Simulation summary

SrMgAl (P4/nmm); r2SCAN; c-axis resistivity–mean free path product 73.91 10⁻¹⁶ Ω m²
RhCu5 (P4/mmm); r2SCAN; c-axis resistivity–mean free path product 14.20 10⁻¹⁶ Ω m²
LaAu2ZnAl2 (P-3m1), on the lattice of LaAu2ZnGa2; PBEsol; c-axis resistivity–mean free path product 17.81 10⁻¹⁶ Ω m²
IrCuAl2 (P-6m2), on the lattice of NiCuAl2; PBEsol; c-axis resistivity–mean free path product 6.691 10⁻¹⁶ Ω m²
CoIrSi4 (R-3m); r2SCAN; c-axis resistivity–mean free path product 18.94 10⁻¹⁶ Ω m²
TaVB4 (P6/mmm), 1 + 1 superlattice; PBEsol; c-axis resistivity–mean free path product 7.942 10⁻¹⁶ Ω m²
PtPdNi2Si2 (P4mm), +1.6% uniaxial strain along [001], other dimensions held; PBEsol; c-axis resistivity–mean free path product 33.64 10⁻¹⁶ Ω m²; strain energy Es 3.752 meV per atom; uniaxial tensile stress (negative in compression) 5.795 GPa
VNb2 (I4/mmm), on the lattice of VW2; PBEsol; c-axis resistivity–mean free path product 4.840 10⁻¹⁶ Ω m²
SrMg2PtCd (I4mm); r2SCAN; c-axis resistivity–mean free path product 14.88 10⁻¹⁶ Ω m²
TiRu5 (P-62m); r2SCAN; c-axis resistivity–mean free path product 6.209 10⁻¹⁶ Ω m²
WRu3Cu2 (P4/mmm), on the lattice of WPt3Cu2; PBEsol; c-axis resistivity–mean free path product 11.36 10⁻¹⁶ Ω m²
Y2SbO2 (I4/mmm); PBEsol; c-axis resistivity–mean free path product 4072 10⁻¹⁶ Ω m²
TaSe2 (P63/mmc); r2SCAN; c-axis resistivity–mean free path product 118.5 10⁻¹⁶ Ω m²
CaPdCuGe2 (I-4m2); r2SCAN; c-axis resistivity–mean free path product 10.00 10⁻¹⁶ Ω m²
BaCuGe2 (R-3m), on the lattice of BaPdGe2; r2SCAN; c-axis resistivity–mean free path product 26.62 10⁻¹⁶ Ω m²
TaB2 (I41/amd); r2SCAN; c-axis resistivity–mean free path product 6.684 10⁻¹⁶ Ω m²